Within HSE, Cu$_{4}$In$_{3}$Bi in C2/m, no. 12 is found to have a DOS near E$_{F}$ (about ±0.4 eV) of 0.326 states/eV per atom.

wurtzite GeC in P63mc was studied in r²SCAN, where its ΔE (vs. R3m phase) equals 3.22 meV/atom.

NbMo2O8 in P-3m1 was studied in HSE, where its calculated band gap E$_{g}$ equals 0.00 eV.

CdSc$_{2}$CSn in P4/mmm, no. 123 was studied in MACE-MPA-0 (machine-learned potential), where its incompressibility equals 82 GPa.